Simulation summary

Compound; Symmetry; Theory; Calculated band gap on the k-point mesh, which may exceed the true gap (0 if below 0.1 eV) [eV]
Co1 O6 Ti2 V1; R3, #146; PBE+U; 0.96
B1 Co3 O7 Sb1; Cm, #8; PBE+U; 1.39
Bi1 Cr1 O5 Sb1; P1̄, #2; r²SCAN; 0.70
K2 O13 Ta4 V2; C2/m, #12; r²SCAN; 0.36